DFT results

Q: What does r2SCAN give for MnFeCo<sub>3</sub>Ni<sub>3</sub> in Cccm, no. 66 (+2% biaxial strain in the (001) plane)?
A: The theoretical energy gap is 0.0 eV.

Task: estimate the PBEsol result for Au6In5 in C2/m (-3% uniaxial strain along [100]).
Answer: theoretical energy gap 0.0 eV

Task: estimate the HSE06 result for Al<sub>4</sub>NP<sub>2</sub>Sb in Pm, no. 6 (on the lattice of Ga4NP2Sb).
Answer: theoretical energy gap 0.0 eV

Task: estimate the TM result for B<sub>8</sub>P<sub>6</sub>SbAs in Amm2, no. 38 (-3.6% uniaxial strain along [001], other dimensions held).
Answer: theoretical energy gap 0.6 eV

Q: What does DD-PBE0 give for LuSF in R-3m, no. 166?
A: The theoretical energy gap is 3.8 eV.

Task: estimate the MGGAC result for MoWPt4 in C2/m (-0.8% biaxial strain in the (100) plane).
Answer: theoretical energy gap 0.0 eV

Q: What does LAK give for Ru<sub>4</sub>CuAl<sub>3</sub> in R-3m, no. 166?
A: The theoretical energy gap is 0.0 eV.

Task: estimate the HSE06 result for LiZn<sub>5</sub>Ga<sub>4</sub> in R-3m, no. 166.
Answer: theoretical energy gap 0.0 eV